Computed values

With DFT (r2SCAN), we obtain for HfO<sub>20</sub>Sn<sub>9</sub> [C2/m, monoclinic] a shear modulus of 99 GPa and a Young's modulus E of 256 GPa.

Calculations on F<sub>2</sub>Mg<sub>3</sub>O<sub>10</sub>Si<sub>4</sub> [P-1, triclinic] with hybrid DFT (HSE06) yield a calculated E<sub>gap</sub> of 7.3 eV.

With r2SCAN+rVV10, we obtain for KP [P212121] a density of 2.14 g/cc, a decomposition energy (negative if stable) of -10 meV atom⁻¹ and a cohesive energy of 2.81 eV atom⁻¹.

Calculations on a neutral silicon vacancy defect (VSi) in reidite (zirconium silicate) with DFT (r2SCAN) yield a change in net spin moment caused by a single vacancy of 0.00 μB.

Calculations on AuGa<sub>2</sub>Ti [P4/mmm, tetragonal] with DFT (r2SCAN) yield a ΔE<sub>f</sub> of -0.4 eV atom⁻¹.

With DFT (r2SCAN), we obtain for HgMg<sub>3</sub>O<sub>4</sub> [Pm-3m, cubic] a magnetic moment per atom of 0.0 Bohr magnetons per atom.

Calculations on the (100) surface of B20 CoSi [P213] (no spin) with DFT (r2SCAN) yield a work function Φ of 4.6 eV. In experiments on CoSi (P213), the work function is 4.87 eV (polycrystal).

Calculations on MgAlBO4 [Pnma] with a search for surface states (r2SCAN) (remark: may differ on a face or cut of like energy) yield a calculated surface E<sub>g</sub> with a semi-local functional of 4.37 eV.

With r2SCAN+rVV10, we obtain for Cu<sub>2</sub>Sb<sub>2</sub>Sr [P4/nmm, tetragonal] a magnetic moment per atom of 0.0 Bohr magnetons per atom.

With DFT (r2SCAN), we obtain for a neutral oxygen vacancy defect (VO) in GdO<sub>2</sub>Sc [R-3m, rhombohedral] (O-rich) a formation energy of 7.0 eV.

With r2SCAN+rVV10, we obtain for the (0 0 1) surface plane of SiTe<sub>3</sub>Tl<sub>3</sub> [P-1, triclinic] a surface energy of 0.3 J/m2.

Calculations on the (3 1 0) surface plane of AgInTe<sub>3</sub>Zn [C222<sub>1</sub>, orthorhombic] with DFT (r2SCAN) yield a surface energy of 0.3 J/m2.

With r2SCAN+rVV10, we obtain for europium(III) iodide (EuI<sub>3</sub>) [Cmcm, orthorhombic] (remark: the magnetic order is undecided) a magnetic moment per atom of 1.5 Bohr magnetons per atom.

With hybrid DFT (HSE06), we obtain for O<sub>4</sub>Sr<sub>2</sub>Th [Pbam, orthorhombic] a calculated E<sub>gap</sub> of 4.9 eV.

With DFT (r2SCAN), we obtain for HgMg<sub>3</sub>Rh<sub>2</sub> [C2/m, monoclinic] a shear modulus of 49 GPa and a Young's modulus E of 127 GPa.

Calculations on GeHfMn [P-62m, hexagonal] with DFT (r2SCAN) yield a density of 10.24 g/cc, a decomposition energy (negative if stable) of -130 meV atom⁻¹, a cohesive energy of 5.15 eV atom⁻¹ and a density of states at the Fermi level of 0.39 per eV per atom.

Calculations on Al2SbAs [I-42d] with HSE06 with spin-orbit coupling where it matters, averaged at 300 K, over all directions yield an avg. m<sub>h</sub>* at the HSE06 level of 0.51 m₀.

Calculations on the (10-10) surface plane of CoFe<sub>6</sub> [R-3m, rhombohedral] with DFT (r2SCAN) yield a surface energy of 2.7 J/m2.

Calculations on BaIr2Sb2 [P21/m] with DFT (r2SCAN) yield a magnetic moment per atom of 0.0 Bohr magnetons per atom.

With DFT (r2SCAN), we obtain for Ga<sub>2</sub>GeMgN<sub>4</sub> [I-42m, tetragonal] a shear modulus of 101 GPa and a Young's modulus E of 254 GPa.

With hybrid DFT (HSE06), we obtain for As<sub>4</sub>CdGa<sub>4</sub>S [I-4, tetragonal] a calculated E<sub>gap</sub> of 1.2 eV.

With r2SCAN+rVV10, we obtain for the (0 1 1) surface plane of Ba<sub>3</sub>S<sub>5</sub>Si [Pnma, orthorhombic] a surface energy of 0.6 J/m2.

Calculations on BiSiTe<sub>3</sub> [P-31m, trigonal] with r2SCAN+rVV10 yield a ΔE<sub>f</sub> of -0.2 eV atom⁻¹.

With DFT (r2SCAN), we obtain for Al<sub>3</sub>Pd<sub>2</sub>U [P6/mmm, hexagonal] a cell volume per atom of 18 Å³/atom.

Calculations on AgCuZnGeTe4 [I-4] with DFT (r2SCAN) yield a cell volume per atom of 29 Å³/atom.

Calculations on Mg<sub>3</sub>Nb<sub>6</sub>O<sub>11</sub> [P-3m1, trigonal] with DFT (r2SCAN) yield a ΔE<sub>f</sub> of -2.7 eV atom⁻¹.

Calculations on antifluorite AsRh<sub>2</sub> with DFT (r2SCAN) yield a ΔE<sub>f</sub> of -0.5 eV atom⁻¹.

With BEEF-vdW, on RPBE's structures, we obtain for the (10-11) surface plane of LiPd [P-6m2, hexagonal] a BEEF-vdW hydrogen adsorption energy E<sub>ads</sub> of -0.46 eV, a BEEF-vdW sulfur adsorption energy E<sub>ads</sub> of -2.14 eV and a difference in adsorption energies ΔE<sub>ads</sub>(H) − ΔE<sub>ads</sub>(S) at the BEEF-vdW level of 1.69 eV.

With DFT (r2SCAN), we obtain for AlCo<sub>4</sub>Hf [F-43m, cubic] a ΔE<sub>f</sub> of -0.3 eV atom⁻¹.

With DFT (r2SCAN), we obtain for InNi<sub>4</sub>Zr [F-43m, cubic] a cell volume per atom of 13 Å³/atom.

Calculations on Be<sub>2</sub>CuGaTe<sub>4</sub> [I-42m, tetragonal] with hybrid DFT (HSE06) yield a cell volume per atom of 25 Å³/atom.

With DFT (r2SCAN), we obtain for Cu<sub>2</sub>S<sub>8</sub>Tl<sub>2</sub>Zr<sub>3</sub> [C2/m, monoclinic] a shear modulus of 23 GPa and a Young's modulus E of 57 GPa.